Relaxed structures from a DFT study of Nb at the Σ5 (310)[001] symmetric tilt grain boundary in fcc Cu

They can include metastable forms and reference structures, such as a clean host or a free molecule. Learned potentials proposed many of the starting structures, and made any amorphous part.

A periodic cell (Cu159Nb), relaxed in r2SCAN with the first 24 atoms held:
160
Lattice="7.1513 5.6536 0 -7.1513 5.6536 0 0 0 23.2678" pbc="T T T"
Cu 0.894 0.896 0
Cu -4.469 4.713 0
Cu -0.894 4.713 0
Cu 2.682 4.714 0
Cu -2.682 6.549 0
Cu 0.894 6.549 0
Cu 4.47 6.549 0
Cu -0.894 10.367 0
Cu -2.681 3.13 1.147
Cu 0.894 3.131 1.147
Cu -2.682 8.784 1.147
Cu 0.894 8.784 1.147
Cu -0.894 1.404 1.563
Cu -4.469 7.059 1.563
Cu -0.894 7.058 1.563
Cu 2.682 7.058 1.563
Cu -0.894 1.404 21.704
Cu -4.469 7.059 21.704
Cu -0.894 7.058 21.704
Cu 2.682 7.058 21.704
Cu -2.681 3.13 22.12
Cu 0.894 3.131 22.12
Cu -2.682 8.784 22.12
Cu 0.894 8.784 22.12
Cu -6.254 5.355 2.092
Cu -2.677 5.355 2.094
Cu 0.89 5.355 2.095
Cu 4.465 5.354 2.093
Cu -4.466 3.692 2.697
Cu -0.892 3.691 2.705
Cu 2.679 3.69 2.7
Cu -0.893 9.343 2.698
Cu 0.887 1.945 3.278
Cu -2.68 7.603 3.286
Cu 0.892 7.604 3.287
Cu 4.477 7.6 3.278
Cu -4.466 5.924 3.818
Cu -0.892 5.924 3.828
Cu 2.678 5.924 3.819
Cu 6.258 5.928 3.798
Cu -2.679 4.229 4.384
Cu 0.895 4.226 4.385
Cu 4.465 4.234 4.369
Cu 0.9 9.889 4.369
Cu 2.667 2.524 4.945
Cu 2.7 8.181 4.943
Cu -0.893 2.514 4.969
Cu -0.893 8.187 4.973
Cu 0.903 0.837 5.527
Cu -2.685 6.473 5.525
Cu 0.901 6.473 5.526
Cu 4.46 6.491 5.527
Cu -0.894 10.482 6.038
Cu -4.465 4.796 6.08
Cu -0.89 4.764 6.076
Cu 2.682 4.792 6.08
Cu -2.707 8.746 6.611
Cu 0.921 8.747 6.609
Cu -2.688 3.095 6.658
Cu 0.902 3.09 6.66
Cu -0.887 6.994 7.21
Cu -4.451 7.069 7.234
Cu 2.667 7.071 7.233
Cu -0.895 1.384 7.251
Cu -2.701 5.348 7.794
Cu 0.922 5.345 7.795
Cu -6.214 5.403 7.799
Cu 4.423 5.405 7.802
Cu -0.892 3.686 8.329
Cu -4.493 3.683 8.352
Cu 2.711 3.679 8.358
Nb -0.897 9.333 8.384
Cu 0.889 1.967 8.933
Cu 4.472 7.628 8.932
Cu -2.717 7.548 8.968
Cu 0.935 7.551 8.964
Cu -0.888 5.923 9.494
Cu -4.508 5.931 9.553
Cu 2.723 5.933 9.561
Cu 6.249 6.003 9.598
Cu -2.682 4.269 10.066
Cu 0.9 4.26 10.061
Cu 4.432 4.215 10.172
Cu 0.931 9.878 10.159
Cu 2.65 2.51 10.518
Cu -0.895 2.588 10.509
Cu 2.714 8.175 10.516
Cu -0.89 8.059 10.582
Cu -0.887 4.818 11.642
Cu -0.889 10.388 11.645
Cu 0.885 0.945 11.675
Cu -4.419 4.786 11.675
Cu 2.629 4.776 11.68
Cu -2.703 6.626 11.727
Cu 0.926 6.628 11.717
Cu 4.478 6.598 11.671
Cu -0.892 2.54 12.798
Cu 2.662 2.549 12.812
Cu 2.713 8.207 12.809
Cu -0.889 8.213 12.854
Cu -2.653 4.271 13.237
Cu 0.871 4.266 13.245
Cu 4.458 4.271 13.213
Cu 0.915 9.927 13.214
Cu 6.259 5.956 13.737
Cu -4.466 5.973 13.765
Cu -0.889 5.979 13.754
Cu 2.686 5.973 13.763
Cu 0.887 1.969 14.367
Cu -2.69 7.634 14.361
Cu 0.913 7.634 14.359
Cu 4.483 7.625 14.367
Cu -4.457 3.717 14.951
Cu -0.893 3.71 14.955
Cu 2.676 3.716 14.951
Cu -0.891 9.381 14.956
Cu -6.252 5.387 15.481
Cu -2.674 5.395 15.486
Cu 0.894 5.396 15.488
Cu 4.47 5.387 15.482
Cu -0.891 1.418 16.043
Cu -4.47 7.082 16.047
Cu -0.89 7.086 16.043
Cu 2.689 7.082 16.048
Cu -2.677 3.124 16.631
Cu 0.894 3.123 16.63
Cu -2.68 8.777 16.622
Cu 0.899 8.777 16.622
Cu -4.465 4.824 17.191
Cu -0.892 4.824 17.192
Cu 2.682 4.824 17.191
Cu -0.891 10.476 17.192
Cu 0.897 0.853 17.741
Cu -2.68 6.51 17.742
Cu 0.897 6.51 17.742
Cu 4.472 6.506 17.741
Cu -0.892 2.551 18.308
Cu 2.684 2.554 18.309
Cu -0.892 8.208 18.308
Cu 2.684 8.208 18.311
Cu 4.47 4.25 18.886
Cu -2.68 4.252 18.89
Cu 0.895 4.252 18.889
Cu 0.897 9.903 18.886
Cu -4.469 5.941 19.449
Cu -0.892 5.941 19.446
Cu 2.683 5.94 19.448
Cu 6.259 5.941 19.446
Cu 0.896 1.963 19.982
Cu -2.68 7.615 19.983
Cu 0.895 7.615 19.983
Cu 4.471 7.616 19.983
Cu -4.47 3.704 20.573
Cu -0.894 3.701 20.567
Cu 2.682 3.702 20.571
Cu -0.894 9.356 20.57
Cu -6.258 5.361 21.171
Cu -2.679 5.361 21.173
Cu 0.895 5.36 21.173
Cu 4.472 5.36 21.171

A periodic cell (Cu159Nb), relaxed in r2SCAN with the first 24 atoms held:
160
Lattice="7.1513 5.6536 0 -7.1513 5.6536 0 0 0 23.2678" pbc="T T T"
Cu 0.894 0.896 0
Cu -4.469 4.713 0
Cu -0.894 4.713 0
Cu 2.682 4.714 0
Cu -2.682 6.549 0
Cu 0.894 6.549 0
Cu 4.47 6.549 0
Cu -0.894 10.367 0
Cu -2.681 3.13 1.147
Cu 0.894 3.131 1.147
Cu -2.682 8.784 1.147
Cu 0.894 8.784 1.147
Cu -0.894 1.404 1.563
Cu -4.469 7.059 1.563
Cu -0.894 7.058 1.563
Cu 2.682 7.058 1.563
Cu -0.894 1.404 21.704
Cu -4.469 7.059 21.704
Cu -0.894 7.058 21.704
Cu 2.682 7.058 21.704
Cu -2.681 3.13 22.12
Cu 0.894 3.131 22.12
Cu -2.682 8.784 22.12
Cu 0.894 8.784 22.12
Cu -6.256 5.357 2.089
Cu -2.682 5.359 2.095
Cu 0.895 5.36 2.094
Cu 4.469 5.357 2.092
Cu -4.469 3.701 2.695
Cu -0.893 3.706 2.688
Cu 2.682 3.7 2.698
Cu -0.895 9.353 2.699
Cu 0.899 1.957 3.276
Cu -2.679 7.614 3.286
Cu 0.889 7.614 3.285
Cu 4.465 7.612 3.273
Cu -4.464 5.937 3.817
Cu -0.894 5.935 3.821
Cu 2.677 5.938 3.816
Cu 6.259 5.939 3.813
Cu -2.68 4.243 4.378
Cu 0.893 4.244 4.375
Cu 4.47 4.25 4.38
Cu 0.895 9.903 4.372
Cu -0.895 2.553 4.929
Cu 2.689 2.548 4.958
Cu -0.897 8.203 4.963
Cu 2.678 8.204 4.952
Cu 0.903 0.854 5.512
Cu -2.675 6.498 5.527
Cu 0.886 6.5 5.526
Cu 4.462 6.514 5.504
Cu -4.46 4.814 6.071
Cu -0.89 4.806 6.085
Cu 2.671 4.818 6.068
Cu -0.89 10.479 6.066
Cu -2.679 3.114 6.641
Cu 0.888 3.112 6.628
Cu -2.68 8.775 6.647
Cu 0.891 8.775 6.629
Cu -0.891 1.446 7.175
Cu -4.453 7.065 7.22
Cu -0.893 7.058 7.225
Cu 2.666 7.082 7.217
Cu 4.447 5.413 7.726
Cu -6.239 5.397 7.754
Cu -2.669 5.362 7.799
Cu 0.893 5.373 7.803
Cu -4.472 3.713 8.311
Cu -0.876 3.686 8.345
Cu 2.647 3.693 8.291
Cu -0.877 9.361 8.308
Cu 0.929 1.974 8.908
Cu -2.662 7.591 8.897
Cu 0.871 7.621 8.884
Cu 4.437 7.645 8.914
Cu 6.245 5.997 9.382
Cu -0.878 5.918 9.539
Cu -4.438 5.961 9.525
Cu 2.656 5.979 9.53
Cu 4.436 4.244 9.869
Cu 0.876 9.986 10.031
Cu -2.685 4.232 10.077
Cu 0.941 4.249 10.123
Cu -0.861 2.488 10.476
Cu 2.743 2.545 10.478
Cu -0.886 8.177 10.475
Cu 2.561 8.245 10.464
Cu 4.326 6.837 11.482
Cu 1.001 0.972 11.597
Cu -0.895 4.707 11.637
Cu -4.476 4.766 11.639
Cu 2.866 4.767 11.644
Cu 0.912 6.532 11.644
Cu -2.654 6.571 11.625
Nb 6.082 4.896 11.667
Cu -0.889 2.407 12.774
Cu 2.733 2.511 12.791
Cu -0.894 8.143 12.794
Cu 2.644 8.184 12.786
Cu 0.933 4.214 13.139
Cu -2.674 4.21 13.195
Cu 0.901 9.923 13.236
Cu 4.431 4.192 13.425
Cu -0.868 5.894 13.738
Cu -4.448 5.932 13.754
Cu 2.67 5.94 13.753
Cu 6.266 5.948 13.946
Cu 0.92 1.945 14.36
Cu -2.664 7.55 14.372
Cu 0.898 7.592 14.361
Cu 4.458 7.601 14.366
Cu -4.454 3.674 14.949
Cu -0.874 3.653 14.911
Cu 2.636 3.659 14.984
Cu -0.864 9.319 14.961
Cu -2.664 5.334 15.471
Cu 0.895 5.348 15.465
Cu -6.22 5.36 15.522
Cu 4.446 5.379 15.553
Cu -0.883 7.035 16.04
Cu -0.885 1.423 16.115
Cu -4.452 7.041 16.052
Cu 2.673 7.054 16.055
Cu -2.672 3.091 16.63
Cu 0.886 3.091 16.645
Cu -2.676 8.749 16.621
Cu 0.902 8.748 16.634
Cu -4.451 4.79 17.199
Cu -0.888 4.786 17.182
Cu 2.671 4.796 17.205
Cu -0.887 10.454 17.201
Cu -2.669 6.481 17.739
Cu 0.892 6.481 17.744
Cu 0.909 0.833 17.759
Cu 4.466 6.493 17.768
Cu -0.893 2.54 18.347
Cu 2.691 2.532 18.313
Cu -0.892 8.186 18.302
Cu 2.682 8.185 18.317
Cu -2.675 4.232 18.892
Cu 0.894 4.231 18.895
Cu 4.472 4.233 18.889
Cu 0.899 9.888 18.892
Cu -0.891 5.925 19.447
Cu -4.461 5.925 19.451
Cu 2.679 5.926 19.454
Cu 6.261 5.925 19.455
Cu 0.901 1.949 19.992
Cu -2.675 7.604 19.982
Cu 0.892 7.604 19.985
Cu 4.468 7.603 19.996
Cu -4.468 3.693 20.571
Cu -0.892 3.702 20.583
Cu 2.683 3.693 20.571
Cu -0.893 9.344 20.566
Cu -6.255 5.354 21.176
Cu -2.68 5.358 21.173
Cu 0.897 5.357 21.175
Cu 4.472 5.354 21.174

A slab (Cu159Nb), relaxed in r2SCAN with the first 24 atoms held:
160
Lattice="7.1513 5.6536 0 -7.1513 5.6536 0 0 0 35.08" pbc="T T F"
Cu -0.896 1.426 16.55
Cu -4.472 7.081 16.55
Cu -0.896 7.08 16.55
Cu 2.679 7.08 16.55
Cu -2.684 3.153 16.962
Cu 0.891 3.153 16.962
Cu -2.684 8.807 16.962
Cu 0.891 8.807 16.962
Cu 0.891 0.918 18.105
Cu -4.472 4.739 18.09
Cu -0.896 4.739 18.09
Cu 2.679 4.74 18.09
Cu -2.684 6.572 18.105
Cu 0.891 6.572 18.105
Cu 4.467 6.572 18.105
Cu -0.896 10.393 18.09
Cu -2.684 3.146 19.253
Cu 0.891 3.147 19.253
Cu -2.684 8.8 19.253
Cu 0.891 8.8 19.253
Cu -0.896 1.416 19.671
Cu -4.472 7.071 19.671
Cu -0.896 7.07 19.671
Cu 2.679 7.07 19.671
Cu -4.465 4.875 6.494
Cu -0.89 4.874 6.494
Cu 2.686 4.875 6.494
Cu -0.889 10.529 6.495
Cu 0.899 0.875 6.999
Cu -2.677 6.527 6.998
Cu 0.899 6.527 6.998
Cu 4.474 6.528 6.999
Cu -0.889 2.561 7.476
Cu 2.686 2.561 7.475
Cu -0.89 8.215 7.474
Cu 2.686 8.215 7.475
Cu -2.677 4.227 8.01
Cu 0.898 4.227 8.009
Cu 4.474 4.228 8.01
Cu 0.899 9.882 8.01
Cu -4.466 5.982 8.634
Cu -0.89 5.982 8.633
Cu 2.685 5.982 8.634
Cu 6.261 5.982 8.634
Cu 0.898 2.029 9.192
Cu -2.678 7.682 9.191
Cu 0.897 7.682 9.191
Cu 4.472 7.682 9.193
Cu -4.467 3.71 9.749
Cu -0.891 3.711 9.749
Cu 2.684 3.711 9.749
Cu -0.891 9.364 9.748
Cu -6.255 5.393 10.311
Cu -2.679 5.393 10.31
Cu 0.896 5.393 10.31
Cu 4.472 5.393 10.31
Cu -0.891 1.437 10.882
Cu -4.466 7.091 10.883
Cu -0.891 7.09 10.882
Cu 2.683 7.091 10.883
Cu -2.68 3.134 11.454
Cu 0.896 3.134 11.454
Cu -2.68 8.787 11.452
Cu 0.895 8.786 11.452
Cu -4.468 4.828 12.016
Cu -0.892 4.827 12.018
Cu 2.684 4.828 12.016
Cu -0.892 10.482 12.014
Cu 0.896 0.864 12.576
Cu -2.68 6.516 12.577
Cu 0.895 6.516 12.577
Cu 4.47 6.517 12.576
Cu -0.893 2.562 13.143
Cu 2.683 2.564 13.144
Cu -0.893 8.217 13.143
Cu 2.682 8.217 13.144
Cu -2.683 4.262 13.72
Cu 0.895 4.263 13.719
Cu 4.47 4.262 13.717
Cu 0.893 9.916 13.717
Cu -4.472 5.955 14.284
Cu -0.895 5.955 14.283
Cu 2.681 5.955 14.284
Cu 6.256 5.955 14.282
Cu 0.893 1.978 14.823
Cu -2.684 7.631 14.823
Cu 0.893 7.631 14.822
Cu 4.467 7.631 14.823
Cu -4.473 3.718 15.403
Cu -0.896 3.717 15.401
Cu 2.68 3.718 15.405
Cu -0.896 9.371 15.404
Cu -6.26 5.38 16.005
Cu -2.684 5.379 16.006
Cu 0.892 5.38 16.006
Cu 4.469 5.379 16.005
Cu -6.257 5.373 20.202
Cu -2.683 5.374 20.202
Cu 0.89 5.374 20.202
Cu 4.463 5.372 20.203
Cu -4.47 3.712 20.802
Cu -0.896 3.713 20.808
Cu 2.678 3.71 20.803
Cu -0.896 9.363 20.806
Cu 0.884 1.968 21.391
Cu -2.68 7.625 21.398
Cu 0.889 7.626 21.399
Cu 4.474 7.623 21.39
Cu -4.47 5.946 21.933
Cu -0.894 5.944 21.943
Cu 2.679 5.946 21.933
Cu 6.255 5.95 21.917
Cu -2.684 4.256 22.495
Cu 0.895 4.255 22.494
Cu 4.462 4.259 22.486
Cu 0.898 9.915 22.485
Cu -0.896 2.549 23.075
Cu 2.667 2.556 23.056
Cu -0.895 8.217 23.087
Cu 2.696 8.211 23.055
Cu 0.9 0.871 23.647
Cu -2.69 6.505 23.642
Cu 0.901 6.506 23.643
Cu 4.461 6.525 23.647
Cu -4.472 4.826 24.208
Cu -0.894 4.798 24.2
Cu 2.68 4.827 24.206
Cu -0.894 10.509 24.165
Cu -2.709 8.78 24.745
Cu 0.919 8.779 24.745
Cu -2.688 3.134 24.781
Cu 0.898 3.132 24.781
Cu -0.893 7.045 25.33
Cu -0.895 1.44 25.367
Cu -4.461 7.121 25.351
Cu 2.673 7.121 25.351
Cu -2.705 5.415 25.907
Cu 0.914 5.414 25.908
Cu -6.23 5.453 25.918
Cu 4.442 5.451 25.918
Cu -4.502 3.721 26.483
Cu -0.894 3.74 26.46
Cu 2.714 3.719 26.483
Nb -0.893 9.357 26.543
Cu 0.876 1.997 27.094
Cu 4.487 7.653 27.092
Cu -2.721 7.577 27.153
Cu 0.938 7.577 27.155
Cu -4.513 5.954 27.638
Cu -0.893 5.971 27.619
Cu 2.726 5.952 27.64
Cu 6.254 6.013 27.723
Cu -2.701 4.302 28.098
Cu 0.914 4.3 28.098
Cu 4.442 4.275 28.245
Cu 0.922 9.933 28.245
Cu 2.632 2.605 28.631
Cu -0.896 2.713 28.634
Cu 2.734 8.261 28.631
Cu -0.892 8.242 28.758

A slab (Cu159Nb), relaxed in r2SCAN with the first 24 atoms held:
160
Lattice="7.1513 5.6536 0 -7.1513 5.6536 0 0 0 35.08" pbc="T T F"
Cu -0.896 1.426 16.55
Cu -4.472 7.081 16.55
Cu -0.896 7.08 16.55
Cu 2.679 7.08 16.55
Cu -2.684 3.153 16.962
Cu 0.891 3.153 16.962
Cu -2.684 8.807 16.962
Cu 0.891 8.807 16.962
Cu 0.891 0.918 18.105
Cu -4.472 4.739 18.09
Cu -0.896 4.739 18.09
Cu 2.679 4.74 18.09
Cu -2.684 6.572 18.105
Cu 0.891 6.572 18.105
Cu 4.467 6.572 18.105
Cu -0.896 10.393 18.09
Cu -2.684 3.146 19.253
Cu 0.891 3.147 19.253
Cu -2.684 8.8 19.253
Cu 0.891 8.8 19.253
Cu -0.896 1.416 19.671
Cu -4.472 7.071 19.671
Cu -0.896 7.07 19.671
Cu 2.679 7.07 19.671
Cu -4.466 4.875 6.497
Cu -0.891 4.875 6.497
Cu 2.685 4.874 6.497
Cu -0.89 10.527 6.497
Cu 0.897 0.874 7
Cu -2.678 6.528 7
Cu 0.897 6.527 7
Cu 4.473 6.527 7
Cu -0.891 2.561 7.476
Cu 2.685 2.561 7.477
Cu -0.891 8.214 7.477
Cu 2.685 8.214 7.477
Cu -2.679 4.227 8.012
Cu 0.897 4.227 8.012
Cu 4.473 4.227 8.012
Cu 0.897 9.881 8.012
Cu -4.467 5.982 8.636
Cu -0.891 5.982 8.636
Cu 2.684 5.982 8.636
Cu 6.26 5.982 8.636
Cu 0.896 2.028 9.193
Cu -2.68 7.681 9.194
Cu 0.896 7.682 9.193
Cu 4.472 7.682 9.193
Cu -4.468 3.71 9.749
Cu -0.893 3.71 9.749
Cu 2.683 3.71 9.751
Cu -0.893 9.364 9.75
Cu -6.256 5.393 10.312
Cu -2.681 5.393 10.312
Cu 0.895 5.393 10.312
Cu 4.471 5.393 10.312
Cu -0.893 1.437 10.884
Cu -4.469 7.09 10.884
Cu -0.893 7.09 10.884
Cu 2.683 7.09 10.884
Cu -2.681 3.132 11.453
Cu 0.894 3.132 11.454
Cu -2.681 8.787 11.454
Cu 0.895 8.786 11.453
Cu -4.469 4.827 12.016
Cu -0.893 4.827 12.016
Cu 2.682 4.828 12.018
Cu -0.893 10.481 12.017
Cu 0.894 0.862 12.578
Cu -2.682 6.517 12.577
Cu 0.894 6.516 12.578
Cu 4.47 6.516 12.579
Cu -0.894 2.563 13.146
Cu 2.682 2.563 13.145
Cu -0.894 8.217 13.145
Cu 2.682 8.216 13.145
Cu -2.683 4.262 13.718
Cu 0.892 4.261 13.718
Cu 4.468 4.261 13.719
Cu 0.893 9.915 13.718
Cu -4.471 5.955 14.284
Cu -0.897 5.954 14.284
Cu 2.679 5.955 14.285
Cu 6.256 5.954 14.285
Cu 0.892 1.977 14.824
Cu -2.684 7.631 14.825
Cu 0.891 7.631 14.823
Cu 4.467 7.631 14.825
Cu -4.472 3.718 15.404
Cu -0.897 3.718 15.405
Cu 2.678 3.718 15.404
Cu -0.896 9.371 15.404
Cu -6.26 5.379 16.005
Cu -2.684 5.379 16.007
Cu 0.891 5.379 16.005
Cu 4.467 5.379 16.005
Cu -6.261 5.371 20.202
Cu -2.684 5.376 20.207
Cu 0.892 5.37 20.203
Cu 4.468 5.369 20.204
Cu -4.466 3.713 20.798
Cu -0.902 3.712 20.798
Cu 2.683 3.709 20.811
Cu -0.899 9.362 20.813
Cu 0.895 1.968 21.392
Cu -2.682 7.619 21.401
Cu 0.889 7.621 21.392
Cu 4.467 7.629 21.377
Cu -4.471 5.942 21.94
Cu -0.892 5.94 21.939
Cu 2.678 5.948 21.925
Cu 6.259 5.948 21.925
Cu -2.683 4.247 22.498
Cu 0.883 4.247 22.48
Cu 4.469 4.25 22.509
Cu 0.906 9.902 22.479
Cu 2.681 2.547 23.076
Cu -0.887 2.572 23.067
Cu -0.892 8.201 23.077
Cu 2.674 8.226 23.066
Cu 0.894 0.86 23.642
Cu -2.68 6.487 23.644
Cu 0.893 6.513 23.643
Cu 4.468 6.54 23.604
Cu -4.477 4.823 24.217
Cu -0.885 4.821 24.217
Cu 2.664 4.822 24.178
Cu -0.877 10.475 24.176
Cu -2.681 3.123 24.792
Cu 0.914 3.145 24.774
Cu -2.681 8.726 24.783
Cu 0.876 8.798 24.774
Cu -0.857 1.493 25.341
Cu 2.647 7.145 25.341
Cu -4.488 7.08 25.36
Cu -0.874 7.079 25.359
Cu -6.299 5.412 25.927
Cu -2.681 5.419 25.91
Cu 0.935 5.41 25.927
Nb 4.472 5.426 25.981
Cu -4.474 3.739 26.471
Cu -0.887 3.738 26.473
Cu 2.654 3.664 26.505
Cu -0.861 9.317 26.505
Cu 0.854 1.952 27.102
Cu -2.679 7.594 27.124
Cu 0.938 7.604 27.102
Cu 4.47 7.699 27.165
Cu -4.504 5.944 27.633
Cu -0.857 5.943 27.634
Cu 2.678 5.966 27.761
Cu 6.264 5.969 27.762
Cu 0.908 4.25 28.129
Cu -2.682 4.349 28.136
Cu 0.884 9.904 28.129
Cu 4.471 4.189 28.24
Cu 2.64 2.537 28.633
Cu -0.886 2.68 28.643
Cu -0.848 8.19 28.634
Cu 2.676 8.332 28.642

A slab (Cu159Nb), relaxed in r2SCAN with the first 24 atoms held:
160
Lattice="7.1513 5.6536 0 -7.1513 5.6536 0 0 0 35.08" pbc="T T F"
Cu -0.896 1.426 16.55
Cu -4.472 7.081 16.55
Cu -0.896 7.08 16.55
Cu 2.679 7.08 16.55
Cu -2.684 3.153 16.962
Cu 0.891 3.153 16.962
Cu -2.684 8.807 16.962
Cu 0.891 8.807 16.962
Cu 0.891 0.918 18.105
Cu -4.472 4.739 18.09
Cu -0.896 4.739 18.09
Cu 2.679 4.74 18.09
Cu -2.684 6.572 18.105
Cu 0.891 6.572 18.105
Cu 4.467 6.572 18.105
Cu -0.896 10.393 18.09
Cu -2.684 3.146 19.253
Cu 0.891 3.147 19.253
Cu -2.684 8.8 19.253
Cu 0.891 8.8 19.253
Cu -0.896 1.416 19.671
Cu -4.472 7.071 19.671
Cu -0.896 7.07 19.671
Cu 2.679 7.07 19.671
Cu -4.465 4.874 6.496
Cu -0.889 4.874 6.495
Cu 2.685 4.873 6.495
Cu -0.889 10.528 6.495
Cu 0.899 0.874 6.999
Cu -2.677 6.527 7.001
Cu 0.898 6.527 6.999
Cu 4.474 6.527 6.999
Cu -0.889 2.56 7.476
Cu 2.686 2.56 7.476
Cu -0.89 8.214 7.476
Cu 2.686 8.214 7.476
Cu -2.677 4.227 8.011
Cu 0.898 4.227 8.01
Cu 4.474 4.227 8.011
Cu 0.898 9.88 8.01
Cu -4.466 5.981 8.635
Cu -0.89 5.981 8.635
Cu 2.685 5.981 8.634
Cu 6.261 5.982 8.634
Cu 0.897 2.027 9.192
Cu -2.679 7.682 9.193
Cu 0.897 7.681 9.192
Cu 4.473 7.681 9.191
Cu -4.468 3.71 9.749
Cu -0.891 3.709 9.749
Cu 2.684 3.71 9.749
Cu -0.891 9.364 9.749
Cu -6.256 5.392 10.311
Cu -2.68 5.392 10.311
Cu 0.896 5.393 10.311
Cu 4.472 5.393 10.311
Cu -0.892 1.436 10.883
Cu -4.467 7.09 10.884
Cu -0.892 7.09 10.883
Cu 2.684 7.09 10.883
Cu -2.68 3.132 11.452
Cu 0.896 3.132 11.453
Cu -2.68 8.787 11.454
Cu 0.895 8.786 11.453
Cu -4.468 4.827 12.016
Cu -0.892 4.827 12.016
Cu 2.684 4.827 12.017
Cu -0.892 10.48 12.017
Cu 0.895 0.862 12.578
Cu -2.681 6.516 12.578
Cu 0.895 6.515 12.577
Cu 4.471 6.516 12.579
Cu -0.894 2.562 13.143
Cu 2.683 2.562 13.145
Cu -0.893 8.215 13.145
Cu 2.682 8.216 13.143
Cu -2.683 4.261 13.717
Cu 0.893 4.261 13.718
Cu 4.469 4.261 13.72
Cu 0.893 9.914 13.717
Cu -4.471 5.954 14.285
Cu -0.896 5.954 14.285
Cu 2.68 5.954 14.286
Cu 6.256 5.954 14.285
Cu 0.892 1.977 14.823
Cu -2.683 7.631 14.825
Cu 0.892 7.63 14.823
Cu 4.468 7.631 14.825
Cu -4.472 3.716 15.403
Cu -0.897 3.716 15.403
Cu 2.679 3.718 15.403
Cu -0.895 9.371 15.404
Cu -6.258 5.379 16.005
Cu -2.684 5.378 16.006
Cu 0.891 5.378 16.005
Cu 4.468 5.378 16.008
Cu -6.26 5.372 20.201
Cu -2.685 5.371 20.202
Cu 0.892 5.373 20.201
Cu 4.467 5.371 20.188
Cu -4.472 3.713 20.805
Cu -0.897 3.713 20.804
Cu 2.678 3.71 20.804
Cu -0.895 9.364 20.805
Cu 0.891 1.968 21.393
Cu -2.683 7.619 21.392
Cu 0.895 7.622 21.392
Cu 4.468 7.626 21.397
Cu -4.47 5.946 21.935
Cu -0.894 5.946 21.935
Cu 2.691 5.943 21.925
Cu 6.246 5.943 21.926
Cu 4.469 4.25 22.48
Cu -2.682 4.256 22.497
Cu 0.896 4.256 22.489
Cu 0.89 9.91 22.491
Cu -0.892 2.56 23.071
Cu 2.678 2.562 23.065
Cu -0.892 8.215 23.066
Cu 2.681 8.213 23.071
Cu 0.877 0.855 23.624
Cu -2.682 6.517 23.645
Cu 0.911 6.509 23.625
Cu 4.469 6.499 23.641
Cu -4.481 4.814 24.195
Cu -0.883 4.816 24.195
Cu 2.687 4.826 24.198
Cu -0.899 10.479 24.198
Cu -2.681 3.102 24.761
Cu 0.896 3.13 24.772
Cu -2.682 8.794 24.772
Cu 0.89 8.782 24.773
Cu -0.895 1.443 25.341
Cu -4.49 7.088 25.318
Cu -0.874 7.088 25.318
Cu 2.684 7.098 25.342
Cu -6.263 5.423 25.89
Cu -2.681 5.358 25.863
Cu 0.901 5.424 25.891
Cu 4.47 5.41 25.935
Cu -4.482 3.718 26.453
Cu -0.88 3.718 26.454
Cu 2.671 3.737 26.477
Cu -0.881 9.393 26.478
Cu 0.901 1.973 27.094
Cu 0.888 7.628 27.093
Cu 4.471 7.645 27.078
Nb -2.678 7.582 27.184
Cu 2.683 5.979 27.622
Cu 6.257 5.98 27.621
Cu -4.569 5.914 27.672
Cu -0.79 5.91 27.68
Cu 0.934 4.256 28.103
Cu -2.682 4.355 28.095
Cu 0.857 9.912 28.103
Cu 4.471 4.297 28.21
Cu -0.906 2.652 28.601
Cu 2.694 8.304 28.6
Cu 2.614 2.591 28.747
Cu -0.821 8.243 28.75
